Computed values

Formula  Case  Theory  Remark  Result
amorphous HfO2 with 6.7 OH per 100 Å² of surface  methoxo(methyl)bis(methylcyclopentadienyl)hafnium adsorbed on a full inhibitor layer of butylphosphonic acid (bound by BuPO3H2 + OH* → PC4H10O3* + H2O; 3.3 per nm²), A = 1.19 nm² per cell  transition-state theory on r2SCAN+rVV10  not checked against measurements; one patch of a glass that a learned potential made; with estimated vibrations  Arrhenius parameter Ea of molecular desorption at 250 °C 0.80 eV; lg(A/s⁻¹) for desorption of the undissociated molecule, T = 250 °C 18.8; log10 of the rate constant for non-dissociative desorption in s⁻¹ at 150 °C 9.2; log10 of the rate constant for non-dissociative desorption in s⁻¹ at 250 °C 11.1; log10 of the rate constant for non-dissociative desorption in s⁻¹ at 350 °C 12.3
amorphous SiO2 with 4.1 OH per 100 Å² of surface  tricarbonyl(2,3-dimethylbutadiene)ruthenium adsorbed on a full inhibitor layer of acetic acid (bound by AcOH + OH* → C2H3O2* + H2O; 3.4 per nm²), less one molecule per cell,, A = 1.45 nm² per cell  transition-state theory on optB88-vdW//r2SCAN+rVV10  not checked against measurements; one patch of a glass that a learned potential made; the slab has a lower form; with estimated vibrations  Arrhenius parameter Ea of molecular desorption at 250 °C 0.86 eV; log10 of the rate constant for non-dissociative desorption in s⁻¹ at 150 °C 8.2; log10 of the rate constant for non-dissociative desorption in s⁻¹ at 250 °C 10.2; log10 of the rate constant for non-dissociative desorption in s⁻¹ at 350 °C 11.5
clean ruthenium (0001) surface  RuO4 adsorbed on a full inhibitor layer of trimethoxy(propyl)silane (bound by Si(nPr)(OMe)3 → SiC6H15O3* + ½ H2; 1.9 per nm²), A = 1.57 nm² per cell  transition-state theory on optB88-vdW//r2SCAN+rVV10  not checked against measurements; its electronic state is in doubt; with estimated vibrations  Arrhenius parameter Ea of molecular desorption at 250 °C 3.23 eV; log10 of the rate constant for non-dissociative desorption in s⁻¹ at 150 °C -20.8; log10 of the rate constant for non-dissociative desorption in s⁻¹ at 250 °C -13.4; log10 of the rate constant for non-dissociative desorption in s⁻¹ at 350 °C -8.4
non-crystalline Si3N4 with 4.3 surface NH2 and 4.3 surface NH per square nanometer  HfCl4 adsorbed on a full inhibitor layer of benzoic acid (bound by PhCOOH + NH2* → C7H5O2* + NH3; 4.3 per nm²), less one molecule per cell,, A = 1.16 nm² per cell  transition-state theory on ωB97M-V//r2SCAN+rVV10  not checked against measurements; one patch of a glass that a learned potential made; the slab has a lower form; with estimated vibrations  Arrhenius parameter Ea of molecular desorption at 250 °C 0.62 eV; log10 of the rate constant for non-dissociative desorption in s⁻¹ at 150 °C 9.1; log10 of the rate constant for non-dissociative desorption in s⁻¹ at 250 °C 10.6; log10 of the rate constant for non-dissociative desorption in s⁻¹ at 350 °C 11.5
clean copper (111) surface  isopropanol adsorbed, A = 0.88 nm² per cell  transition-state theory on rev-vdW-DF2//r2SCAN+rVV10  this method missed its lab check on desorption  Arrhenius parameter Ea of molecular desorption at 250 °C 0.43 eV; log10 of the rate constant for non-dissociative desorption in s⁻¹ at 150 °C 11.1; log10 of the rate constant for non-dissociative desorption in s⁻¹ at 250 °C 12.1; log10 of the rate constant for non-dissociative desorption in s⁻¹ at 350 °C 12.7; log10 of the rate constant for non-dissociative desorption in s⁻¹ at 450 °C 13.2
amorphous Al2O3 with 7.2 OH per 100 Å² of surface  methylsilane adsorbed, A = 1.11 nm² per cell  transition-state theory on optB88-vdW//r2SCAN+rVV10  not checked against measurements; includes a surface proton's move; one patch of a glass that a learned potential made; the slab has a lower form  Arrhenius parameter Ea of molecular desorption at 250 °C 0.46 eV; log10 of the rate constant for non-dissociative desorption in s⁻¹ at 150 °C 10.2; log10 of the rate constant for non-dissociative desorption in s⁻¹ at 250 °C 11.2; log10 of the rate constant for non-dissociative desorption in s⁻¹ at 350 °C 11.9; log10 of the rate constant for non-dissociative desorption in s⁻¹ at 450 °C 12.4
bare W(110)  HfCl4 adsorbed on a full inhibitor layer of thiophene (bound by thiophene → C4H4S*; 2.7 per nm²), 1.48 nm² cell  transition-state theory on rev-vdW-DF2//r2SCAN+rVV10  not checked against measurements; with estimated vibrations  Arrhenius parameter Ea of molecular desorption at 250 °C 0.58 eV; log10 of the rate constant for non-dissociative desorption in s⁻¹ at 150 °C 11.4; log10 of the rate constant for non-dissociative desorption in s⁻¹ at 250 °C 12.7
TiN(111), with a full layer of O in the places of the next N, and H on one O in three  bis(ethylcyclopentadienyl)ruthenium adsorbed on a full inhibitor layer of trimethoxy(propyl)silane (bound by Si(nPr)(OMe)3 + H* → SiC5H13O2* + CH4O; 1.8 per nm²), 1.62 nm² cell  transition-state theory on r2SCAN+rVV10  not checked against measurements; with estimated vibrations  Arrhenius parameter Ea of molecular desorption at 250 °C 0.73 eV; lg(A/s⁻¹) for desorption of the undissociated molecule, T = 250 °C 18.2; log10 of the rate constant for non-dissociative desorption in s⁻¹ at 150 °C 9.6; log10 of the rate constant for non-dissociative desorption in s⁻¹ at 250 °C 11.2; log10 of the rate constant for non-dissociative desorption in s⁻¹ at 350 °C 12.3
clean molybdenum (110) surface  tricarbonyl(trimethylenemethane)ruthenium adsorbed on a full inhibitor layer of pyridine (bound by pyridine → C5H4N* + ½ H2; 4.6 per nm²), less one molecule per cell,, A = 1.54 nm² per cell  transition-state theory on optB88-vdW//r2SCAN+rVV10  not checked against measurements; with estimated vibrations  Arrhenius parameter Ea of molecular desorption at 250 °C 0.53 eV; log10 of the rate constant for non-dissociative desorption in s⁻¹ at 150 °C 11.2; log10 of the rate constant for non-dissociative desorption in s⁻¹ at 250 °C 12.5
clean (001) surface of C54-TiSi2  tricarbonyl(trimethylenemethane)ruthenium adsorbed, A = 1.57 nm² per cell  transition-state theory on r2SCAN+rVV10  not checked against measurements; the slab has a lower form  Arrhenius parameter Ea of molecular desorption at 250 °C 2.99 eV; lg(A/s⁻¹) for desorption of the undissociated molecule, T = 250 °C 20.8; log10 of the rate constant for non-dissociative desorption in s⁻¹ at 150 °C -14.8; log10 of the rate constant for non-dissociative desorption in s⁻¹ at 250 °C -8.0; log10 of the rate constant for non-dissociative desorption in s⁻¹ at 350 °C -3.4; log10 of the rate constant for non-dissociative desorption in s⁻¹ at 450 °C -0.1